Computed values

r²SCAN predicts that Mg3Ni2Ga in Fd-3m, #227 has a C11 of 180 GPa, a C12 of 40.6 GPa and a C44 of 48.2 GPa.
r²SCAN gives ScTiCoRu in P4mm, #99 a C11 of 309 GPa, a C12 of 78.3 GPa, a C13 of 80.5 GPa, a C33 of 288 GPa, a C44 of 68.9 GPa and a C66 of 70.0 GPa.
r²SCAN gives Ca2CuGe2 in C2/m, #12 a C44 of 49.3 GPa, a C55 of 42.0 GPa, a C66 of 45.1 GPa, a C15 of 3.1 GPa, a C25 of 4.6 GPa and a C35 of 4.2 GPa.
r²SCAN predicts that Y4PSe2S in P2/m has a C44 of 70.8 GPa, a C55 of 70.0 GPa, a C66 of 54.9 GPa, a C15 of -25.0 GPa, a C25 of 24.9 GPa and a C35 of 0.1 GPa.